Calculations on Ge on Zr's site next to Nb on Zr's site in monoclinic ZrO2 in P21/c (charge 0, spin 1/2, about C1 symmetry, nucleus: Zr with 7 O at 2.05 to 2.28 Å, 3.65 Å from the atom with the most spin) with PBEsol on HSE06 geometries (remark: hardly checked against measurements for such a metal; this charge is never the stable one; the isotropic part lacks core polarization) yield an axial hyperfine parameter b of ⁹¹Zr (defined by A∥ = a + 2b) of -1.57 MHz.